r2SCAN predicts that C bound to the W vacancy in Si2W in I4/mmm, no. 139 (C in 5-fold Si coordination) has a nearest C–Si separation of 1.78 Å and a distance from C to the nearest ideal W lattice site (vacant) of 1.18 Å.

r2SCAN gives interstitial C in NiSi2 in Fm-3m (most stable site, C next to 3 Si and 1 Ni) a nearest C–Si separation of 1.78 Å, a nearest C–Ni separation of 1.91 Å and a distance between the C atom and the closest Si site of the perfect lattice of 1.33 Å.